Computed values

Ti<sub>3</sub>GeN<sub>2</sub> (10-12) surface (P6<sub>3</sub>/mmc)
functional: r²SCAN
work function: 3.52 eV

ThAgSn2 (I4/mmm), (114) surface
functional: r²SCAN
work function: 3.91 eV

La<sub>2</sub>Cu<sub>2</sub>Al (112) surface (Immm)
functional: r²SCAN
work function: 3.21 eV

ScPtAl (Pnma), (001) surface
functional: r²SCAN
work function: 3.59 eV

Li<sub>2</sub>SrAg<sub>2</sub> (111) surface (P4/mmm)
functional: GGA-PBEsol
work function: 3.20 eV

NaB<sub>6</sub> (211) surface (Pm-3m)
functional: GGA-PBEsol
work function: 4.46 eV

CrB-type ScSi (101) surface (Cmcm)
functional: r²SCAN
work function: 4.06 eV

half-Heusler MgCuBi (110) surface
functional: GGA-PBEsol
work function: 4.02 eV

silver subfluoride (Ag2F) (P-3m1), (01-11) surface
functional: r²SCAN
work function: 4.61 eV

Sc<sub>3</sub>Si<sub>5</sub> (20-21) surface (P-62m)
functional: r²SCAN
work function: 4.03 eV

L21 Co<sub>2</sub>TiGe (331) surface
functional: r²SCAN
work function: 3.90 eV

Ba2PdSn6 (P-3m1), (21-30) surface
functional: r²SCAN
work function: 3.29 eV

PrAg2Si2 (I4/mmm), (110) surface
functional: r²SCAN
work function: 3.89 eV

V<sub>5</sub>GaC<sub>2</sub> (121) surface (Immm)
functional: r2SCAN+rVV10
work function: 4.28 eV

V<sub>3</sub>Zn (211) surface (Pm-3n)
functional: GGA-PBEsol
work function: 4.17 eV

TiW7 (R-3m), (02-21) surface
functional: r2SCAN+rVV10
work function: 4.21 eV

CsCl-type CaPd (110) surface
functional: r²SCAN
work function: 3.10 eV

La<sub>4</sub>Cu<sub>2</sub>O (31-1) surface (C2/m)
functional: r2SCAN+rVV10
work function: 2.89 eV

Zr3ON (R-3), (0001) surface
functional: r²SCAN
work function: 4.15 eV

Ti<sub>2</sub>GeH (112) surface (I4/mcm)
functional: r²SCAN
work function: 4.03 eV

Ca<sub>7</sub>Bi<sub>3</sub>O<sub>2</sub> (010) surface (Cmmm)
functional: r2SCAN+rVV10
work function: 2.21 eV

FeCo<sub>3</sub>Al<sub>2</sub> (102) surface (P4/mmm)
functional: r²SCAN
work function: 4.42 eV

Ca<sub>2</sub>ScO<sub>3</sub> (001) surface (Immm)
functional: r2SCAN+rVV10
work function: 3.46 eV

Mn<sub>3</sub>Si (210) surface (Pm-3n)
functional: r²SCAN
work function: 4.30 eV